Crystal & Space group & Method & Energy of formation [eV/atom] \\
\hline
LaAuSe2 & Pa-3 & r2SCAN+rVV10 & -1.44 \\